First-principles data

FeAs2O6 [No. 12] by GW (G0W0@r²SCAN) → calculated least direct gap 2.13 eV, calculated band gap with spin-orbit coupling 2.13 eV, quasiparticle weight at valence top 0.67, quasiparticle weight at conduction bottom 0.81
K2H7P3O9 [P-1] by HSE06 → calculated least direct gap 8.34 eV, calculated band gap with spin-orbit coupling 8.34 eV
Ce4TiO4Te4 [C2/m] by HSE06 → calculated least direct gap 0.49 eV
Ca4Bi2O [No. 11] by HSE06 → calculated least direct gap 0.57 eV, calculated band gap with spin-orbit coupling 0.12 eV, calculated least direct gap with spin-orbit coupling 0.12 eV
Li6Co2O7 [P-1] by HSE06 → calculated least direct gap 2.47 eV
AgBiCoF6 [P-31c] by HSE06 → calculated least direct gap 4.31 eV, calculated band gap with spin-orbit coupling 3.62 eV
Cr3O4 (chromium(II,III) oxide) [No. 141] by HSE06 → calculated least direct gap 2.92 eV
CuAl2O4 [Fd-3m] by HSE06 → calculated least direct gap 2.93 eV
La2CuScS5 [No. 62] by r2SCAN → calculated least direct gap 0.72 eV
CsLa2CuTeS3 [No. 63] by HSE06 → calculated least direct gap 2.34 eV, calculated band gap with spin-orbit coupling 2.22 eV, calculated least direct gap with spin-orbit coupling 2.32 eV
CsKTl2Te2 [No. 164] by HSE06 → calculated least direct gap 2.28 eV, calculated band gap with spin-orbit coupling 1.28 eV, calculated least direct gap with spin-orbit coupling 1.69 eV
ordered BaTe0.75S0.25 [No. 13] by HSE06 → calculated least direct gap 2.32 eV, calculated band gap with spin-orbit coupling 2.07 eV, calculated least direct gap with spin-orbit coupling 2.07 eV